DFT results

With r2SCAN+rVV10, we obtain for the reaction CCTBA → CO* + C11H10Co2O5* (dissociative adsorption) on bare monoclinic HfO2(-111) (1.31 nm² cell) a d(Co–O) at the TS (bond formed) of 2.21 Å, a d(C–Hf) at the TS (bond formed) of 2.89 Å, a d(Co–C) at the TS (bond cleaved) of 1.86 Å and a lower bound on ν_imag at the transition state of 317 1/cm.